Computed values

Formula	Space group	Case	Method	Mean atomic volume [Å^3/atom]
WMo3N4	P3m1	P3m1 order with 6% unlike pairs	MACE-MPA-0 (machine-learned potential)	10
TiBi2S6	Fdd2, No. 43	+1.5% equibiaxial strain in (001)	PBE	37